Calculated properties

compound & system & method & remark & result \\
\hline
In-Ga-Zn oxide (amorphous, 3:2:1 metal atomic ratio) & O atom (of a hydroxyl; neighbours Ga at 1.89 Å (which has 3 O), In at 2.13 Å (6 O); H at 1.008 Å; 1.01 Å from the defect) at an O vacancy holding two H (charge +2; as one H on metal and a hydroxyl; the missing O was bonded to 2 In, 1 Ga and 1 Zn; nearest metals Ga at 1.9 Å, Zn at 2.4 Å, In at 2.7 Å, In at 3.0 Å and In at 3.7 Å) & HSE06 on r2SCAN geometries & such values missed their lab check; a learned potential made the glass & quadrupole coupling C_Q of ¹⁷O 5.48 MHz; field-gradient asymmetry η 0.59 \\
low-density a-InGaZnO$_{4}$ (ρ = 5.24 g/cm³) & O atom (bonded to 2 In, 1 Ga and 1 Zn; 3.42 Å from the defect) at interstitial H (charge -1; as a hydroxyl; nearest metals Zn at 2.4 Å, In at 2.6 Å, In at 3.0 Å, Ga at 3.2 Å and Ga at 3.2 Å) & r2SCAN meta-GGA & such values missed their lab check; a learned potential made the glass; metals trap two of the electrons, and in HSE06 such forms are almost never as stable as charge +1; includes a lasting rearrangement of the glass & quadrupole coupling C_Q of ¹⁷O -3.41 MHz; field-gradient asymmetry η 0.65 \\
In-Ga-Zn oxide (amorphous, 1:4:1 metal atomic ratio) & O atom (of a hydroxyl; neighbours In at 2.16 Å (which has 6 O), In at 2.45 Å (6 O); H at 0.970 Å; 0.97 Å from the defect) at interstitial H (charge +1; as a hydroxyl; nearest metals In at 2.5 Å, In at 2.7 Å, Ga at 3.0 Å, In at 3.2 Å and In at 3.3 Å) & HSE06 on r2SCAN geometries & such values missed their lab check; a learned potential made the glass; the sign means little, as η is near 1 & quadrupole coupling C_Q of ¹⁷O 6.87 MHz; field-gradient asymmetry η 0.85 \\
In-Ga-Zn oxide (amorphous, 2:1:1 metal atomic ratio) & O atom (bonded to 2 In, 1 Ga and 1 Zn; to 2 In and 1 Ga without the defect; 3.02 Å from the defect) at interstitial H (charge +1; as a hydroxyl; nearest metals Zn at 2.3 Å, Zn at 2.3 Å, In at 2.6 Å, Ga at 2.8 Å and In at 3.0 Å) & LAK on r2SCAN geometries & such values missed their lab check; a learned potential made the glass & quadrupole coupling C_Q of ¹⁷O 3.08 MHz \\
amorphous Ga-Zn-O with Ga:Zn = 1:1 & O atom (bonded to 1 Ga and 3 Zn; 3.23 Å from the defect) at an O vacancy holding one H (charge +1; as H on metal; the missing O was bonded to 2 Ga and 1 Zn; nearest metals Zn at 1.9 Å, Ga at 2.1 Å, Ga at 2.2 Å, Ga at 3.2 Å and Zn at 3.2 Å) & r2SCAN meta-GGA & such values missed their lab check; a learned potential made the glass & quadrupole coupling C_Q of ¹⁷O 3.24 MHz; field-gradient asymmetry η 0.79 \\
amorphous In-Ga-Zn oxide (In:Ga:Zn = 2:3:1) & O atom (bonded to 3 In and 1 Ga; to 2 In and 1 Ga without the defect; 2.85 Å from the defect) at an O vacancy (charge 0; the missing O was bonded to 1 In and 2 Ga; nearest metals In at 1.4 Å, Ga at 2.0 Å, Ga at 2.5 Å, Zn at 3.5 Å and Ga at 3.5 Å) & r2SCAN meta-GGA & such values missed their lab check; a learned potential made the glass & quadrupole coupling C_Q of ¹⁷O 4.63 MHz; field-gradient asymmetry η 0.30 \\
a-Ga$_{2}$O$_{3}$ & O atom (neighbours Ga at 1.78 Å (which has 4 O), Ga at 1.81 Å (4 O); 3.04 Å from the defect) at an O vacancy holding one H (charge -1; as H on metal; the missing O was bonded to 3 Ga; nearest metals Ga at 1.1 Å, Ga at 1.6 Å, Ga at 2.5 Å, Ga at 3.1 Å and Ga at 3.4 Å) & HSE06 on r2SCAN geometries & such values missed their lab check; a learned potential made the glass; metals trap two of the electrons, and in HSE06 such forms are almost never as stable as charge +1; the sign means little, as η is near 1 & quadrupole coupling C_Q of ¹⁷O 5.46 MHz; field-gradient asymmetry η 0.97 \\
In-Ga-Zn oxide (amorphous, 1:3:2 metal atomic ratio) & O atom (bonded to 1 Ga and 3 Zn at 1.82 to 2.02 Å), pristine structure from quench run 2 & LAK on r2SCAN geometries & such values missed their lab check; a learned potential made the glass & quadrupole coupling C_Q of ¹⁷O -2.75 MHz \\
amorphous In-Zn-O with In:Zn = 1:3 & O atom (bonded to 1 In and 3 Zn at 1.93 to 2.09 Å), pristine structure from quench run 1 & LAK on r2SCAN geometries & such values missed their lab check; a learned potential made the glass & quadrupole coupling C_Q of ¹⁷O -2.01 MHz \\
In-Ga-Zn oxide (amorphous, 1:3:6 metal atomic ratio) & O atom (bonded to 1 Ga and 2 Zn at 1.82 to 1.92 Å), pristine structure from quench run 1 & LAK on r2SCAN geometries & such values missed their lab check; a learned potential made the glass & quadrupole coupling C_Q of ¹⁷O 5.39 MHz \\
amorphous In-Ga-Zn oxide (In:Ga:Zn = 1:1:2) & O atom (bonded to 1 In, 1 Ga and 2 Zn; 3.21 Å from the defect) at an O vacancy (charge +2; the missing O was bonded to 2 In and 2 Zn; nearest metals In at 2.0 Å, Zn at 2.4 Å, In at 2.5 Å, Zn at 3.2 Å and Zn at 3.3 Å) & LAK on r2SCAN geometries & such values missed their lab check; a learned potential made the glass; includes a lasting rearrangement of the glass & quadrupole coupling C_Q of ¹⁷O -2.15 MHz \\
amorphous In-Ga-O with In:Ga = 3:1 & O atom (bonded to 4 In at 2.10 to 2.47 Å), pristine structure from quench run 1 & HSE06 on r2SCAN geometries & such values missed their lab check; a learned potential made the glass & quadrupole coupling C_Q of ¹⁷O 1.01 MHz \\